DFT results

crystal, space group, system, theory, remark, result
Ba2Au3Sn4As, P-4m2, "neutral barium monovacancy (VBa), calculated in a cell of 30 atoms", DFT-LDA, -, electronic density of states near the Fermi level (within about 0.4 eV) 0.452 states/eV per atom
NaCl-type cadmium selenide, -, "selenium-site bromine (BrSe), 1 in every 16 substituted", PET-OMat-S+D3(BJ) (machine-learned potential), -, substitution energy E_sub -0.8 eV
SrAuP, Cmc21, -, SevenNet-l3i5 (machine-learned potential), -, formation energy -0.8 eV atom⁻¹
Nb4NiInC2, P-6m2, -, r2SCAN meta-GGA, -, electronic density of states near the Fermi level (within about 0.4 eV) 0.476 states/eV per atom
Cs2TlSb, Imm2, -, HSE06 hybrid DFT, doubtful, calculated largest spacing between adjacent energy levels near the Fermi level 0.523 eV; calculated highest occupied to lowest unoccupied eigenvalue gap 0.523 eV
Ba2Mg2Sb2O, P63/mmc, "neutral oxygen monovacancy (VO), calculated in a cell of 42 atoms", DD-RSH-CAM, -, calculated highest occupied to lowest unoccupied eigenvalue gap 0.786 eV
sodium hydrogen difluoride, R-3m, "sodium-site lead (PbNa), 1 in every 8 substituted", mBJ, -, total spin magnetic moment of the cell 1 Bohr magnetons; highest spin moment of any atom 0.374 Bohr magnetons
Sc5Bi4Te, I4/m, -, DFT (PBEsol), -, electronic density of states near the Fermi level (within about 0.4 eV) 0.367 states/eV per atom
Sc2Pt3CuSi4, P-4m2, -, DFT (PBEsol), -, electronic density of states near the Fermi level (within about 0.4 eV) 0.448 states/eV per atom
Hf3Si, Pm-3m, "(111) surface, 4.9 Å film", r2SCAN meta-GGA, -, electronic density of states near the Fermi level (within about 0.2 eV) 1.418 states/eV per atom
Ti3TaSn2, P-3m1, "(10-10) facet, 16.1 Å thin film", r2SCAN meta-GGA, -, surface energy 1.8 J/m^2
barium copper sulfur fluoride, -, "film, in (100) orientation,, thickness ~8 Å, Br replacing the outermost F atoms", r2SCAN meta-GGA, -, E_vac − E_CBM 3.0 eV
Cu2HgGeS3Te, Cm, "(0 1 0) facet, 7.9 Å thin film", HSE06 hybrid DFT, -, ionization potential 6.1 eV
HfTa2Nb2, -, "(0001) film, about 10 Å thick (on the ordered crystal's own axes), with Ti for the outermost Ta", DFT (PBEsol), -, work function φ 3.6 eV
CoPt5Cu4, P4/mmm, "(110) surface, 7.7 Å film", DFT (PBEsol), -, calculated band-gap energy 0.0 eV
CaB2C2, I4/mcm, "(1 0 0) facet, 8.0 Å thin film", r2SCAN meta-GGA, -, ionization potential 5.2 eV